At the r²SCAN level, F bound to the W vacancy in WC (tungsten carbide) [P-6m2, no. 187] (F next to 2 W and 6 C) (remark: not checked against measurements) shows a ZPE-uncorrected E$_{bind}$(F_i–vacancy) with attraction taken as positive of 3.41 eV and an interstitial F–vacancy binding energy including zero-point energy (positive = attractive) of 3.45 eV.
At the r2SCAN+rVV10 on rescaled r2SCAN geometries level, F bound to the Ti vacancy in TiTaN$_2$ [I4$_1$/amd, no. 141] (F next to 6 N and 2 Ta and 1 Ti) (remark: not checked against measurements; the real crystal is probably full of vacancies, unlike this ideal one) shows a ZPE-uncorrected E$_{bind}$(F_i–vacancy) with attraction taken as positive of 1.66 eV and a trapping energy of interstitial fluorine at the vacancy (positive if trapping is favourable, including r2SCAN zero-point energy) of 1.66 eV.
According to r2SCAN+rVV10 on rescaled r2SCAN geometries, F bound to the Al vacancy in Ni$_2$Al$_3$ [P-3m1, no. 164] (the lowest of the inequivalent Al sites, F next to 2 Al, one Ni atom moved from its own site to a site of Al) (remark: not checked against measurements; includes the vacancy's move to another kind of site) has a ZPE-uncorrected E$_{bind}$(F_i–vacancy) with attraction taken as positive of 0.77 eV and a trapping energy of interstitial fluorine at the vacancy (positive if trapping is favourable, including r2SCAN zero-point energy) of 0.77 eV.
According to r²SCAN, F bound to the Ti vacancy in TiB$_2$ (titanium diboride) [P6/mmm, no. 191] (F next to 1 B) (remark: not checked against measurements) has a ZPE-uncorrected E$_{bind}$(F_i–vacancy) with attraction taken as positive of 3.05 eV and an interstitial F–vacancy binding energy including zero-point energy (positive = attractive) of 3.07 eV.